First-principles data

Within DFT-PBEsol, monoclinic BiSbTe$_{2}$Se$_{2}$ in C2/m (SL with (m, n) = (2, 2)) is found to have an average distance between Bi and its 6 nearest neighbours of 3.060 Å and an average distance between Sb and its 6 nearest neighbours of 2.994 Å.